formula	symmetry	system	functional	remark	result
Gd,Ge-codoped polar orthorhombic (Pca2_1) Hf0.5Zr0.5O2 with Gd on 6.25% and Ge on 3.12% of the cation sites and compensating vacancies on 1.56% of the O sites	-	stress-free, one quasi-random Zr15Hf14Gd2GeO63 cell, uniform polarization reversal with oxygen crossing the cation planes, through Pbcm	GGA-PBEsol	not checked against measurements	ferroelectric switching barrier 138.2 meV per formula unit; energy difference between the reversed and initial states at fixed dopant positions 8.6 meV per formula unit; spontaneous polarization Ps (half the switched charge along c) 69.0 μC cm⁻²
crystalline CoCl2	R-3m	etch reaction CoCl2(s) + H(Me2amd)(g) → CoCl(Me2amd)(g) + HCl(g) (Me2amd = N,N'-dimethylacetamidinate)	rev-vdW-DF2//r2SCAN+rVV10	only r2SCAN+rVV10 has a lab check's verdict	net reaction energy per atom removed 1.96 eV
unsupported 4-cation-layer Hf0.5Zr0.5O2 (101) slab cleaved from the tetragonal P42/nmc phase	-	indexed on a 3.6 × 3.6 × 5.2 Å cell, Hf and Zr in alternate planes, bare	r2SCAN+rVV10	not checked against measurements	average bond length of 3-fold coordinated O at the surface with the higher vacuum level 2.23 Å; mean net atomic charge from Bader analysis for oxygen bonded to 3 cations at the surface with the higher vacuum energy level -1.34 e; average bond length of 4-fold coordinated O at the surface with the higher vacuum level 2.20 Å; mean net atomic charge from Bader analysis for oxygen bonded to 4 cations at the surface with the higher vacuum energy level -1.34 e
Re3Ge7	Cmcm	r2SCAN structure, axes a < b < c	PBEsol + Boltzmann transport with a constant mean free path	the same calculation in r2SCAN missed its lab check; so anisotropic that a polycrystal's value can lie far from the mean	effective carrier density derived from the magnitude of the averaged Hall coefficient at 295 K 0.454 ×10²² cm⁻³; μH/λ at 295 K (mean free path λ in nm) 2.08 cm²/(V s)
gas-phase reaction CdMe2 + HF → CdMeF + CH4	-	-	r2SCAN-D4//PBE0-D3(BJ)	not checked against measurements	reaction enthalpy ΔHr at T = 298 K -95.1 kJ mol⁻¹
a vacancy of Zr in free-standing monolayer ZrNCl (β)	-	-	r2SCAN+rVV10	-	lowest-energy charge state for a mid-gap Fermi level 0.00 e
CH2CHC/Ru(10-11)	-	-	r2SCAN+rVV10//rev-vdW-DF2	the same calculation in rev-vdW-DF2 missed its lab check	formation energy (reference species: CH4(g), H2(g)) 1.99 eV
reaction Rh(CH2CHCH2)(CO)2(g) + 3 (CH3)2NNH2(g) → Rh(s) + 3 CH3NCH2(g) + 3 HCN(g) + 2 CO(g) + 11/2 H2(g)	-	-	RPBE//rev-vdW-DF2	this method missed its lab check, putting depositions too far uphill	reaction energy without zero-point or thermal corrections 5.54 eV; Gibbs free energy of reaction at 200 °C and 1 bar partial pressure of each gas -2.45 eV; Gibbs free energy of reaction at 300 °C and 1 bar partial pressure of each gas -3.78 eV; Gibbs free energy of reaction at 400 °C and 1 bar partial pressure of each gas -5.12 eV
cyclo[CCHCHCHCH](ads) → cyclo[CCCHCHCH](ads) + H(ads) over Si-terminated CoSi2 (111)	-	-	harmonic transition-state theory on rev-vdW-DF2	this method missed its lab check on barriers	log10(kf/s⁻¹) at 200 °C 3.2; log10(kf/s⁻¹) at 300 °C 4.9; log10(kf/s⁻¹) at 400 °C 6.1; log10(k_rev/s⁻¹) at 300 °C, per site at unit coverages 5.3
single O atom inserted into amorphous Ta50N32O18	-	in one cell, at the most stable site, with nearby atoms Ta 1.95, Ta 2.05, Ta 2.19, Ta 2.44 Å away, without zero-point energy	PBEsol on rescaled r2SCAN geometries	not checked against measurements; a learned potential made the glass	lowest site solution energy per atom referenced to gaseous O2 in its triplet state -3.69 eV
reaction Al(CH3)2(Cp)* → Al(CH3)(Cp)* + CH3* on Al-terminated γ-TiAl(110)	-	-	rev-vdW-DF2	the saddle has no imaginary mode on a rigid slab	transition-state Al–C bond length for the bond being broken 2.35 Å; total net Bader charge of the adsorbed species in the TS geometry -1.02 e; zero-point energy correction to the forward activation energy -0.01 eV
wurtzite GaN with Sc on 50% of the cation sites	-	(0001) film at -2% biaxial strain, one quasi-random Ga24Sc24N48 cell	LDA	not checked against measurements	longitudinal sound velocity v33^D 6.78 km/s
monoclinic HfO2	P21/c	Sr on Hf's site next to interstitial H, net spin 1 μB at charge 0 and 0 μB at charge -1	HSE	one charge is never the lowest (negative U); such barriers missed their lab check, and real ones can be far lower	Eb,n (classical, CC diagram, q = 0 before capture) 1.22 eV
a-In-Ga-Zn-O (In:Ga:Zn = 3:2:1) containing an O_i defect	-	mean over sites	HSE	a learned potential made the glass; not checked against measurements, and a related check on crystals missed	E(0/2-) - E_VBM 1.61 eV
Ta_Si defect 0.6 Å beneath the Ni-terminated (100) surface of δ-Ni2Si	-	axes b < a < c	r2SCAN+rVV10 on rescaled rev-vdW-DF2 geometries	the same calculation in rev-vdW-DF2 missed its lab check on pure metals; reference state: metastable, as a structure with a displaced host atom lies lower	E_segr from a like site at 3.5 Å depth to this site (negative if exothermic) 0.07 eV
reaction ZnFCl(g) + e⁻ → ZnCl⁺(g) + F⁻(g) + e⁻	-	-	CCSD(T)//ωB97X-D3(BJ)	not checked against measurements	thermodynamic threshold energy at 0 K 10.81 eV
amorphous HfSiO4	-	one Ne atom, at one cell's bottleneck, in a ring of 2 Hf, 4 Si and 6 O atoms, centred 1.85 Å from the nearest atom of the undisturbed glass, closest contact Ne to O 2.29 Å	rev-vdW-DF2 on r2SCAN+rVV10 geometries	not checked against measurements; a learned potential made the glass	bottleneck energy of the easiest permeation path through the glass, relative to the permeant in vacuum 0.97 eV; energy barrier for diffusion along the easiest path through the glass (highest point minus lowest-energy site) 1.03 eV
amorphous InGaZnO4 with a low mass density of 5.24 g cm⁻³	-	O atom (bonded to 1 In and 2 Zn; 3.88 Å from the defect) at an O vacancy holding one H (charge +1; as H on metal; the missing O was bonded to 2 In and 2 Zn; nearest metals In at 2.2 Å, Zn at 2.3 Å, Zn at 3.2 Å, In at 3.3 Å and Ga at 3.5 Å)	r²SCAN	not checked against measurements; a learned potential made the glass; includes a lasting rearrangement of the glass; without the cell's charged background, about 0.2 eV higher per unit of positive charge; with the core hole its sign may differ	ΔEB(O 1s, initial state) with respect to the pristine-film O average -0.26 eV; initial-state ΔBE(O 1s) vs. the same atom without the defect 0.49 eV
a-SiN:H with 20 at.% H (Si44N62H26 model)	-	one H2 molecule, at one cell's bottleneck, in a ring of 6 Si and 6 N atoms, centred 1.23 Å from the nearest atom of the undisturbed glass, closest contact H to H 1.65 Å	transition-state theory on r2SCAN+rVV10	not checked against measurements; the glass is a bond-switching model; uncertain by an order of magnitude or more; a real film may be far more permeable	log10(P in mol/m/s/Pa) for the given cell, dilute-gas regime, 25 °C -41.7; log10(P in mol/m/s/Pa) for the given cell, dilute-gas regime, 200 °C -31.2; log10(P in mol/m/s/Pa) for the given cell, dilute-gas regime, 400 °C -25.8
pristine Si0.5Ge0.5(100) with tilted dimers in a p(2×2) arrangement	-	(tert-butyl)phosphine adsorbed, 1.22 nm² cell	transition-state theory on r2SCAN+rVV10	not checked against measurements; one random arrangement of the alloy	Arrhenius E_des for intact molecular desorption at 250 °C 1.67 eV; log10 of the frequency factor for molecular desorption in s⁻¹ at 250 °C 17.3; log10 of the molecular desorption rate constant in s⁻¹ at 150 °C -2.6; log10 of the molecular desorption rate constant in s⁻¹ at 250 °C 1.2; log10 of the molecular desorption rate constant in s⁻¹ at 350 °C 3.8; log10 of the molecular desorption rate constant in s⁻¹ at 450 °C 5.6
the gas-phase dissociative ionization e⁻ + MoCp2F2 → MoCp2F + F⁺ + 2 e⁻	-	-	B2GP-PLYP-D3(BJ)//ωB97X-D3(BJ)	not checked against measurements	thermodynamic threshold energy at 0 K 21.40 eV
perovskite (SrTiO3)_8 containing 4 substitutional Ca at Sr positions	-	one quasi-random cell, (111) film at 0% biaxial strain, space group P1, pseudocubic axes a ≤ b ≤ c, single domain at 0 K and fixed strain	LDA	the same calculation in r2SCAN+rVV10 missed its lab check; the perovskite cell's tilts and polarity may come from its cation order; the cell is polar, so this may be a frozen ferroelectric's response; r2SCAN+rVV10 missed a lab check of how strain shifts anatase's soft mode; omits the quantum motion that keeps real SrTiO3 non-polar	induced OOP polarization at 1 MV/cm (dielectrically softer sense) 15.13 μC cm⁻²; volumetric energy storage density (ESD) at 1 MV/cm across the film thickness in the softer bias polarity 5.62 J/cm³
V_O–S complex near the a-Al2O3/a-InGa3Zn2O8 interface	-	0.7 Å into the amorphous Al2O3 from interface 1	HSE	one site in one model; its depth differs with its charge	net spin moment of the cell at charge +2 0.00 μB; d(S–O), shortest bond of the S atom, q = +2 1.673 Å; intrinsic atomic orbital (IAO) partial charge of S in charge state +2 0.13 e
an extra Ga atom in porous organosilicate glass (SiCOH) with two methyl groups to three Si	-	mean over cells' lowest sites	PBEsol on r2SCAN geometries	not checked against measurements; the glass is a bond-switching model	E(+/0) - E_VBM 4.06 eV